With HISS, we obtain for As-site Ga near the Al₂O₃/GaAs(001) interface with arsenic-terminated GaAs (9.4 Å into the GaAs from interface 2, the lower As-terminated (001) face of GaAs against Al2O3, at a site bonded to 4 Ga) (remark: one site in one model; shallow levels aren't counted) a stable charge state at the VBM of GaAs of 1 e and a q (EF at GaAs CBM) of -2 e.